orthorhombic Zn₃Ga₈O₃N₈HF (Cmc2₁) by HSE06+D3 → magnetic moment 0.00 μB/atom
Y7Cu16Sc8AsTe32 (Cm) by HSEsol → magnetic moment 0.00 μB/atom
tetragonal Co₅Ge₂Sb (I4/mcm) by DFT-r2SCAN → magnetic moment 0.00 μB/atom
hexagonal Rh₆GeAs₃ (P6̄m2) by DFT-PBEsol → magnetic moment 0.00 μB/atom
triclinic LiMg₅Nb₅O₁₇(SO₄) (P1) by r²SCANh → magnetic moment 0.00 μB/atom
orthorhombic Ta₂NiOs₂Rh (Pmma) by DFT-PBEsol → magnetic moment 0.00 μB/atom
rhombohedral MoGa₆Al₇Sb₆As₇S (R3) by r²SCAN+rVV10 → magnetic moment 0.00 μB/atom
trigonal Cs₂PrTe₂I (P3̄m1) by DFT-r2SCAN (remark: 4f moments left out) → magnetic moment 0.00 μB/atom
tetragonal Al₂TeS₂ (I4₁md) by r²SCAN+rVV10 → magnetic moment 0.00 μB/atom
trigonal MgGe₂Te₃ (P3̄m1) by r²SCAN+rVV10 → magnetic moment 0.00 μB/atom
NiGe (P213) by DFT-r2SCAN → magnetic moment 0.00 μB/atom
tetragonal RbNb₁₆Si₄Te₁₆ (P4/m) by r²SCAN+rVV10 → magnetic moment 0.00 μB/atom
tetragonal Mn₄Al₇ (I4/mmm) by DFT-r2SCAN → magnetic moment 0.00 μB/atom
monoclinic AlTi₃O₈ (P2/m) by r²SCAN+U (remark: the magnetic order is undecided) → magnetic moment 0.04 μB/atom
triclinic Hg₁₁O₄I₂BrCl (P1) by r²SCAN+rVV10 → magnetic moment 0.00 μB/atom
tetragonal CsIr₄Ge₃ (P4/mmm) by DFT-r2SCAN → magnetic moment 0.00 μB/atom